Simulation summary

* free-standing 2H-WS2 monolayer with an Mo interstitial inside the layer: dielectric-dependent range-separated hybrid r²SCAN most stable charge state for EF at midgap 0.00 e, highest stable charge state 1 e, lower end of the range of stable charges -1 e